Compound, Space group, Method, Result, observed
Ta3CoB3, Cmcm, r²SCAN, density 13.67 g/cm³; cohesive energy 7.49 eV/atom; states at Fermi level 0.27 per eV per atom, -
cubic UO2, "Fm-3m, No. 225", r2SCAN+U, density 10.86 g/cm³; energy above competing phases -150 meV/atom, density = 10.96 g/cm³ (face-centred cubic)
orthorhombic Mn2NiLiF7, "Imma, No. 74", r2SCAN+U, density 4.11 g/cm³; energy above competing phases 95 meV/atom, -
Hf2MnSi2, P4/mbm, r²SCAN, density 9.51 g/cm³; energy above competing phases 53 meV/atom; cohesive energy 5.78 eV/atom; states at Fermi level 0.42 per eV per atom, -
rhombohedral Ta2PbO6, "R3m, No. 160", r²SCAN, density 8.82 g/cm³; cohesive energy 6.68 eV/atom, -
cubic SeBrCl3, "I-43m, No. 217", r2SCAN+D4, density 2.96 g/cm³; energy above competing phases 9 meV/atom, -
CaUO4, R-3m, r²SCAN, density 7.44 g/cm³; energy above competing phases -122 meV/atom; cohesive energy 6.63 eV/atom, density = 7.45 g/cm³
rhombohedral HgZr2S, "R-3m, No. 166", r²SCAN, density 8.50 g/cm³; energy above competing phases 69 meV/atom; cohesive energy 4.68 eV/atom; states at Fermi level 0.49 per eV per atom, -
hexagonal Zn2Co3Th, "P6/mmm, No. 191", r²SCAN, density 9.70 g/cm³; energy above competing phases 60 meV/atom; cohesive energy 3.96 eV/atom; states at Fermi level 0.55 per eV per atom, -
trigonal Mg3Nd2Te5, "P-3m1, No. 164", r2SCAN+rVV10, density 5.82 g/cm³; states at Fermi level 0.162 per eV per atom, -
orthorhombic Au2LaGe, "Cmcm, No. 63", GGA-PBE, density 11.37 g/cm³; cohesive energy 4.19 eV/atom; states at Fermi level 0.55 per eV per atom, -
monoclinic SnTaCs3Sb4, "P21, No. 4", r²SCAN, density 4.78 g/cm³; energy above competing phases 131 meV/atom; cohesive energy 2.95 eV/atom, -
cubic AlTl3F6, "Fm-3m, No. 225", r²SCAN, density 7.21 g/cm³; energy above competing phases 17 meV/atom; cohesive energy 4.22 eV/atom, -
SnGe2P4, I-4, r²SCAN, density 4.12 g/cm³; energy above competing phases 62 meV/atom; cohesive energy 3.48 eV/atom, -
full-Heusler TiFe2Ge, -, r²SCAN, density 8.18 g/cm³; cohesive energy 4.76 eV/atom, -
tetragonal RhMg2, "I4/mmm, No. 139", r²SCAN, density 4.97 g/cm³; energy above competing phases -35 meV/atom; cohesive energy 3.38 eV/atom; states at Fermi level 0.30 per eV per atom, -